First-principles data

MoP in P-6m2, free-standing 1.75 nm thick (0001) film, 11 atomic layers, both faces Mo-terminated, with 5.5 N atoms/nm² adsorbed in an ordered layer on the top face, 300 K, current along [11-20] / RPBE on rescaled r2SCAN geometries (remark: not checked against measurements) / ballistic conductance per width 10.3 G₀/nm / ballistic conductance per cross-sectional area 0.451 ×10¹⁵ S/m² / ratio to the bulk's ballistic conductance per area 0.747 / ratio to the bulk's conductivity (at the same constant relaxation time) 0.410 / ratio to the clean film's ballistic conductance (along the same crystal direction) 0.757